(30-32)[1-210] symmetrical tilt boundary in hexagonal close-packed hafnium / r2SCAN + Landauer transport (remark: this method missed its lab check) / RA: 2.81 fΩ m² / average electron reflection coefficient: 59.1 % / Landauer conductance divided by cross-sectional area: 0.2107 ×10¹⁵ S/m²